r²SCAN+D4 run on IrAsBr (space group No. 164) finished: magnetic moment per atom = 0.00 μB/atom
r2SCAN run on LiMn2AsO6 (space group No. 146) finished: magnetic moment per atom = 0.20 μB/atom
r²SCAN+rVV10 run on AgTaCl6 (space group No. 148) finished: magnetic moment per atom = 0.00 μB/atom
r2SCAN run on YScGe (space group No. 139) finished: magnetic moment per atom = 0.29 μB/atom
r²SCAN+rVV10 run on AgHgTeI (space group Pmma) finished: magnetic moment per atom = 0.00 μB/atom
r2SCAN run on Co5Be2P (space group No. 139) finished: magnetic moment per atom = 0.73 μB/atom
PBE run on LiCaBi (space group No. 189) finished: magnetic moment per atom = 0.00 μB/atom
PBE run on A15 Nb3Os finished: magnetic moment per atom = 0.00 μB/atom
r2SCAN run on Mn2TiAl (space group No. 225) finished: magnetic moment per atom = 0.82 μB/atom
HSE06 run on AgSO4 (space group No. 72) finished: magnetic moment per atom = 0.00 μB/atom
r²SCAN+rVV10 run on BaZrS3 (space group No. 36) finished: magnetic moment per atom = 0.00 μB/atom
r2SCAN run on LuRh3Tl2 (space group No. 164) finished: magnetic moment per atom = 0.00 μB/atom
PBE run on Li2AgAl (space group No. 216) finished: magnetic moment per atom = 0.00 μB/atom
rev-vdW-DF2 run on BNI (space group Cmc21) finished: magnetic moment per atom = 0.00 μB/atom
r2SCAN run on Hf8Fe11Co4Zn (space group Pmm2) finished: magnetic moment per atom = 1.04 μB/atom
r2SCAN run on MgMo2O7 (space group R-3) finished: magnetic moment per atom = 0.00 μB/atom